a-SiO2 with a surface OH coverage of 4.1 per nm², reaction [C2H2N3]* + Hf(NMe2)4 → NMe2* + [C2H2N3]Hf(NMe2)3 (Hf(NMe2)4 = tetrakis(dimethylamido)hafnium) at a full inhibitor layer of 1,2,4-triazole (bound by triazole + OH* → C2H2N3* + H2O; 3.4 per nm²), less one molecule per cell,, 1.45 nm² cell, gas at 10 Pa by transition-state theory on r2SCAN+rVV10 (remark: not checked against measurements; one patch of a glass that a learned potential made; the slab has a lower form; with estimated vibrations) => log10 of the prefactor of the reaction from the adsorbed state in s⁻¹ (250 °C) 13.1, log10 of the rate constant of the reaction from the adsorbed state in s⁻¹ (250 °C) 8.7
layered hexagonal (held flat) GaN with B on 16.7% of the cation sites, stress-free, one quasi-random Ga40B8N48 cell by HSE06 on r2SCAN+rVV10 geometries (remark: not checked against measurements) => energy relative to the wurtzite phase 386.5 meV per formula unit
amorphous In-Zn-O with In:Zn = 1:3, O atom (bonded to 1 In and 3 Zn; 3.79 Å from the defect) at an O vacancy (charge +2; the missing O was bonded to 2 In and 2 Zn; nearest metals In at 1.6 Å, Zn at 2.8 Å, In at 2.8 Å, Zn at 3.2 Å and Zn at 3.2 Å) by HSE06 on r2SCAN geometries (remark: such values missed their lab check; a learned potential made the glass; includes a lasting rearrangement of the glass) => quadrupole coupling C_Q of ¹⁷O -1.79 MHz
a-HfO2 with a surface OH coverage of 6.7 per nm², (diethylamino)trimethylsilane adsorbed, 1.19 nm² cell, gas at 10 Pa by transition-state theory on rev-vdW-DF2//r2SCAN+rVV10 (remark: not checked against measurements; one patch of a glass that a learned potential made) => log10 of the equilibrium fractional coverage by the intact molecule, ignoring reactions (250 °C) -7.1
the aqueous cleavage of the Si-N bond of Si(NH2)2-NH in the ring Si(NH2)2NH(SiH2NH) (a cluster model of silicon nitride) by HF2⁻, 3 further explicit waters, etchant at 1 mol/L, associative path by r2SCAN-D4/SMD//B3LYP-D4 (remark: this method missed its lab check) => Gibbs energy of the reactant complex relative to the separated reactants (25 °C) 21.7 kJ/mol, Gibbs energy of the first transition state relative to the separated reactants (Si-F forms, 25 °C) 33.9 kJ/mol, Gibbs energy of the first intermediate relative to the separated reactants (adduct, 25 °C) -32.7 kJ/mol, Gibbs energy of the second intermediate relative to the separated reactants (adduct, 25 °C) -49.3 kJ/mol, Gibbs energy of the product complex relative to the separated reactants (25 °C) -121.2 kJ/mol
H3O⁺-assisted Si–O bond cleavage by HF in the low-k organosilicate cluster model Si(CH3)(OH)2-OH in aqueous solution, 3 further explicit waters, etchant at 1 mol/L, its parts already together, an alternative to the lowest path found, associative path by LC-ωPBE-D3(BJ)/SMD//B3LYP-D4 (remark: this method missed its lab check) => Gibbs energy barrier at 25 °C (largest rise from the reactants or any minimum reached first) 71.9 kJ/mol
amorphous In-Ga-Zn oxide (In:Ga:Zn = 2:3:1), Zn atom (bonded to 4 O; 3.27 Å from the defect) at an O vacancy holding one H (charge +1; as H on metal; the missing O was bonded to 1 In and 2 Ga; nearest metals Ga at 2.0 Å, In at 2.0 Å, Ga at 2.4 Å, Ga at 3.5 Å and Zn at 3.5 Å) by r2SCAN (remark: such values missed their lab check; a learned potential made the glass) => quadrupole coupling C_Q of ⁶⁷Zn 15.3 MHz, field-gradient asymmetry η 0.37
loss of N(CH3)3 from surface-bound AlH2(N(CH3)3), giving AlH2* + N(CH3)3*, on Al/Ni-terminated NiAl(110) by harmonic transition-state theory on r2SCAN+rVV10//rev-vdW-DF2 (remark: the same calculation in rev-vdW-DF2 missed its lab check on barriers) => log10 of the forward rate constant in s⁻¹ (200 °C) 5.5, log10 of the forward rate constant in s⁻¹ (300 °C) 6.9, log10 of the forward rate constant in s⁻¹ (400 °C) 7.9, log10 of the backward rate constant in s⁻¹ (300 °C, per site at unit coverages) 8.0
CHCHCHCHC adsorbed on W(110) by rev-vdW-DF2 (remark: this method missed its lab check) => formation energy (against CH4(g) and H2(g)) 2.93 eV
gas-phase ion-pair formation e⁻ + SeH(tBu) → Se(tBu)⁺ + H⁻ + e⁻ by PBE0-D3(BJ)//ωB97X-D3(BJ) (remark: not checked against measurements) => thermochemical threshold energy at 0 K 10.87 eV
a free-standing (-111) film of 6 cation layers cut from monoclinic (P21/c) ZrO2, bare, doped with 1 Ti for Zr per 44 Å² cell, dopants in the middle layers by LDA on r2SCAN+rVV10 geometries (remark: not checked against measurements) => solution energy (taking up rutile TiO2 and giving off monoclinic ZrO2) 0.405 eV per Ti, magnitude of the change on doping in the vacuum-level step 0.08 eV
amorphous Si3N4 with 4.3 NH2 and 4.3 NH per nm², reaction N-[C4H8O]* + Hf(OtBu)4 → N-Hf(OtBu)3* + [C4H8O]OtBu* (Hf(OtBu)4 = tetrakis(tert-butoxo)hafnium) at a full inhibitor layer of butanal (bound by butanal → C4H8O*; 0.9 per nm²), 1.16 nm² cell, gas at 10 Pa by transition-state theory on ωB97M-V//r2SCAN+rVV10 (remark: not checked against measurements; a higher saddle may lie on the way; an unconfirmed saddle; crowded by its periodic images; its edge-sharing tetrahedra may be unusually reactive; one patch of a glass that a learned potential made; the slab has a lower form; with estimated vibrations) => log10 of the rate constant of the reaction from the adsorbed state in s⁻¹ (250 °C) -15.5
HfAl (Cmcm, orthorhombic), 0.2 at.% excess Al by RPBE + dilute-defect thermodynamics (remark: the same calculation in r2SCAN missed its lab check on diffusion in compounds; a lower path may exist) => effective activation energy at 300 °C of diffusion by the Al antisite-vacancy pair, formation plus migration (along a) 3.50 eV, effective activation energy at 300 °C of diffusion by the divacancy, formation plus migration (along a) 4.87 eV
GeAsSe (Pnna, orthorhombic), interstitial C atom by r2SCAN+rVV10 with HSE06 band edges (remark: a lower state may be missing) => transition level above valence band (+1/0) 0.92 eV, transition level below conduction band (+1/0) 1.35 eV
4H-silicon carbide, defect pair of a vacancy on the Si sublattice and an interstitial H atom, 4H polytype, charge -1, spin 1, on the hexagonal site of Si, about C3v symmetry, nucleus: Si with 4 C at 1.83 to 1.90 Å, 1.83 Å from the atom with the most spin, mean of 3 alike by HSE06 => net spin on the atom (in its Voronoi cell) 0.001 electrons, net s spin on the atom (in its PAW sphere) -0.003 electrons, net p spin on the atom (in its PAW sphere) -0.006 electrons, net d spin on the atom (in its PAW sphere) 0.006 electrons
the aqueous cleavage of the Ge-H bond of GeH(SiH3)(OH)-H (a cluster model of SiGe) by OH⁻, 3 further explicit waters, etchant at 1 mol/L, an alternative to the lowest path found, associative path by DLPNO-CCSD(T)/CBS//B3LYP-D4 plus ωB97M-V/SMD solvation (remark: this method missed its lab check; ωB97M-V's barriers for Ge and SiGe are far above those from measured etch rates) => Gibbs energy barrier at 25 °C (largest rise from the reactants or any minimum reached first) 122.1 kJ/mol
polar orthorhombic (Pca21) HfO2 with Zr on 25% of the cation sites, stress-free, one quasi-random Hf24Zr8O64 cell, uniform polarization reversal with oxygen crossing the cation planes, through Pbcm by r2SCAN (remark: the same calculation in r2SCAN+rVV10 missed its lab check; real films switch at far lower fields) => intrinsic coercive field from the path's steepest slope (forward) 17.3 MV/cm, intrinsic coercive field from the path's steepest slope (backward) 17.3 MV/cm
cleavage of surface-bound AlO into adsorbed Al and O atoms on the Al-terminated (100) facet of RuAl by harmonic transition-state theory on rev-vdW-DF2 (remark: this method missed its lab check on barriers) => log10 of the forward rate constant in s⁻¹ (200 °C) 0.0, log10 of the forward rate constant in s⁻¹ (300 °C) 2.2, log10 of the forward rate constant in s⁻¹ (400 °C) 3.8, log10 of the backward rate constant in s⁻¹ (300 °C, per site at unit coverages) 9.4
cation-deficient wurtzite AlN with 2.08% of cation sites vacant to compensate O on 6.25% of anion sites, (0001) film at +3% biaxial strain, Al47N45O3 cell by r2SCAN+rVV10 => volume per cation site 21.54 Å³, c/a ratio 1.522, mean internal parameter u 0.3917, mean in-plane stress (positive if tensile) 12.2 GPa
nitrogen substituting for oxygen in amorphous InGaZnO4 with a low density of 4.75 g/cm³, at an O site originally bonded to Ga at 1.81 Å, In at 2.05 Å, In at 2.21 Å by r2SCAN (remark: a learned potential made the glass; not checked against measurements, and a related check on crystals missed; one site in one model; may include the glass's own relaxation) => transition level above valence band (+1/-1) 0.56 eV
W solute at the Σ9(114)[1-10] STGB in bcc Mo, substituting for Mo 2.9 Å from the boundary plane, one solute atom per 0.84 nm² by r2SCAN (remark: this method missed its lab check) => segregation energy from a substitutional site in bulk Mo (negative if bound) 0.01 eV
barium-doped ZrO2 in the polar Pca2_1 phase, Ba on 3.12% of cation sites with compensating V_O on 1.56% of O sites, (111) film at +3% biaxial strain, one quasi-random Zr31BaO63 cell, single domain, axis 1 the long one and 3 along the polarization as counted from fluorite by r2SCAN+rVV10 => clamped-ion piezoelectric constant e33 0.58 C/m², internal-strain part of the piezoelectric constant e33 -2.44 C/m², clamped-ion elastic constant C33 393 GPa
Si(100)-(2×1):F with one F on each dimer atom, etch step (*Ge)SiF3 + F(g) → *Ge• + SiF4(g) (F• breaking the last Si-Ge back bond, from the Si side; once the site has reacted with 2 F2; Ge in place of three of the site's Si neighbours), 1.18 nm² cell by RPBE//r2SCAN+rVV10 (remark: r2SCAN+rVV10 missed its lab check on barriers; no saddle was found; semilocal DFT tends to lower or remove radicals' barriers) => overall barrier (largest rise from any state to a later one, desorption included) 0.00 eV
reaction Ru(EtCp)(dmpd)* → Ru(EtCp)* + dmpd* on Ru(0001), dmpd: 2,4-dimethylpentadienyl by RPBE//rev-vdW-DF2 (remark: only an estimate, as no saddle converged) => energy of the transition state relative to the gas-phase reactant 1.51 eV